{"formula": "NiSi2", "case": "open step along [11-2] on the (111) surface, fluorite structure, unreconstructed, terrace ending in a whole Si-Ni-Si layer, one layer high, from the vicinal (132) surface with terraces 7.6 Å wide, third lowest-energy edge termination in PBEsol at midway chemical potentials, whose least coordinated atom is Ni with 4 neighbours, with 1 fewer Si atom per period than the crystal and its terraces would have", "xc": "DFT (PBEsol)", "remark": "rough, as it depends on the slab's thickness; such dipoles came out smaller than the few measured ones", "step-induced dipole moment μ per edge repeat (μ > 0 lowers the work function) [D]": -0.017}
{"formula": "CoSi2", "case": "A-type step on the (111) surface, fluorite structure, unreconstructed, full Si-Co-Si trilayer termination, single-layer step on vicinal (335), terrace width 11.9 Å, most stable edge in PBEsol at midpoint chemical potentials, lowest-coordinated edge atom 5-fold Si, 1 excess Si per period relative to bulk and terraces", "xc": "DFT (PBEsol)", "remark": "such dipoles came out smaller than the few measured ones", "step-induced dipole moment μ per edge repeat (μ > 0 lowers the work function) [D]": 0.264}
{"formula": "AlRu", "sg": "Pm-3m, no. 221", "case": "[1-10] step on the (110) surface, unreconstructed single-layer step, vicinal (5 5 -1) surface, terrace width 14.9 Å, most stable edge termination in PBEsol at mid-range chemical potentials, lowest-coordinated atom 7-fold Al, excess of 0.5 Al atoms per period relative to bulk plus terraces", "xc": "LDA on rescaled PBEsol geometries", "remark": "such dipoles came out smaller than the few measured ones", "step-induced dipole moment μ per edge repeat (μ > 0 lowers the work function) [D]": 0.111}
{"formula": "Ru", "sg": "P63/mmc, no. 194", "case": "step along the [-12-10] direction, of the type produced by an offcut toward (0001), on the (10-11)-oriented surface, single-height step modelled by the stepped (30-34) surface without reconstruction, terraces 15.6 Å across ending in two closely spaced planes, edge termination most favoured by PBEsol, whose most undercoordinated atom is 7-coordinate Ru", "xc": "RPBE on rescaled PBEsol geometries", "remark": "such dipoles came out smaller than the few measured ones", "step-induced dipole moment μ per edge repeat (μ > 0 lowers the work function) [D]": 0.167}